Simulation summary

At the r²SCAN ΔSCF level, an N atom (bonded to 6 Ti at 2.08 to 2.20 Å; 3.0 Å from the defect's centre; 2.1 Å into the electrode from the electrode's outer plane) at an N vacancy (4.2 Å into the electrode from the electrode's outer plane) in a stack of MIM structure with a monoclinic HfO2(010) dielectric and TiN(001) electrodes (remark: atoms' shifts narrowly missed their lab check; one small model of the interface; the stack has a lower, rebuilt form) shows a Fermi-level-referenced N 1s binding energy (calibrated with one measured line) of 397.18 eV and a ΔEB(N 1s) relative to the electrode-interior average without the defect of 0.15 eV.
According to r²SCAN, a Zn atom (bonded to 4 O; 2.51 Å from the defect) at interstitial H (charge +1; as a hydroxyl; nearest metals Zn at 2.3 Å, Zn at 2.5 Å, Zn at 2.5 Å, Zn at 2.6 Å and Zn at 2.7 Å) in amorphous oxide of Ga and Zn in the atomic ratio 1:5 (remark: such values missed their lab check; a learned potential made the glass) has a ⁶⁷Zn quadrupole coupling constant (C_Q) of 11.3 MHz and a quadrupole asymmetry parameter η of 0.65.